DFT (LDA) run on NbHfN2 (P4/mmm) finished: density of states within about 0.2 eV of the Fermi level = 0.420 states/eV per atom, shear modulus (Hill average) = 163.4 GPa, Young's modulus (Hill average) = 420.4 GPa, elastic constant C11 = 526.0 GPa, elastic constant C12 = 333.7 GPa, elastic constant C13 = 132.1 GPa
DFT-PBE run on Zr2NCl (P-6m2), using the Ti2NCl cell parameters finished: density of states within about 0.2 eV of the Fermi level = 0.301 states/eV per atom, mean Fermi velocity = 4.700 10⁵ m/s
AM05+SOC run on simple cubic antimony finished: density of states within about 0.2 eV of the Fermi level = 0.495 states/eV per atom, mean Fermi velocity = 15.34 10⁵ m/s
DFT-PBEsol run on NiAs-type aluminum arsenide (P6_3/mmc) finished: density of states within about 0.2 eV of the Fermi level = 0.204 states/eV per atom, mean Fermi velocity = 6.475 10⁵ m/s
DFT-PBEsol run on Nb2PdS6, 2D form, +3.6% in-plane biaxial strain finished: density of states within about 0.2 eV of the Fermi level = 0.131 states/eV per atom
DFT (LDA) run on molybdenum mononitride (I4/mmm) finished: density of states within about 0.2 eV of the Fermi level = 0.444 states/eV per atom, mean Fermi velocity = 5.005 10⁵ m/s, energy relative to the NiAs type structure = 356.9 meV/atom
PW91 run on CuAl (R-3m), uniaxially strained by +2.4% along [0001], zero transverse strain finished: density of states within about 0.2 eV of the Fermi level = 0.305 states/eV per atom, mean Fermi velocity = 9.649 10⁵ m/s, energy relative to the unstrained cell = 6.296 meV/atom, uniaxial stress, positive in tension = 5.746 GPa
MS2 run on Cd2Si2P3I3 (Cm), at 4 gigapascals finished: density of states within about 0.2 eV of the Fermi level = 0.287 states/eV per atom
DFT-PBEsol run on MoNbS4 (P-6m2), uniaxially strained by +1% along [1-100], zero transverse strain finished: density of states within about 0.2 eV of the Fermi level = 0.431 states/eV per atom
DFT-PBE run on Mg2GeCuO4 (R3m) finished: density of states within about 0.2 eV of the Fermi level = 0.431 states/eV per atom
DFT-PBE run on Sn2Zn3Pt3 (Pm) finished: density of states within about 0.2 eV of the Fermi level = 0.411 states/eV per atom
LAK run on tetragonal molybdenum dioxide finished: density of states within about 0.2 eV of the Fermi level = 0.203 states/eV per atom, spin polarisation near the Fermi level = 100 %, largest spin moment on one atom = 1.924 μB
vdW-DF-cx run on WN (P63mc) finished: density of states within about 0.2 eV of the Fermi level = 0.676 states/eV per atom
LAK run on Al2Fe3Mo3C2 (P-4m2), at 8 gigapascals finished: density of states within about 0.2 eV of the Fermi level = 0.540 states/eV per atom, spin polarisation near the Fermi level = -32.19 %, largest spin moment on one atom = 2.599 μB
r²SCAN+D3(BJ) run on SnMgSb2 (R3m) (remark: doubtful) finished: density of states within about 0.2 eV of the Fermi level = 0.099 states/eV per atom
DFT (LDA) run on ordered In0.8Ga0.2Sb (R3m) (remark: doubtful) finished: density of states within about 0.2 eV of the Fermi level = 0.035 states/eV per atom